Simulation summary

| crystal | system | functional | remark | result |
|---|---|---|---|---|
| wurtzite-structure CdSe (P6₃mc) with an Ga concentration of 1.1×10²¹ cm⁻³, i.e. 6.25% of the Cd replaced | neutral dopants in a periodic supercell, lattice constants fixed at the undoped r2SCAN+rVV10 values, without SOC | LAK on r2SCAN geometries | the same calculation in HSE06 missed its lab check; the Fermi level is uncertain | Fermi level above the valence band edge 2.551 eV; rise of the absorption edge 1.161 eV |
| GaAlAs2 (P-4m2) with S on 3.12% of the As sites (6.8×10²⁰ cm⁻³) | ordered alloy, periodic array of neutral dopants, at the undoped r2SCAN lattice, no spin-orbit coupling | r²SCAN | the same calculation in HSE06 missed its lab check; the sampled k-points may miss some valleys | Fermi level above the valence band edge 1.891 eV; rise of the absorption edge 0.377 eV; optical effective mass of the electrons 0.338 m_e; unscreened plasma energy 1.67 eV |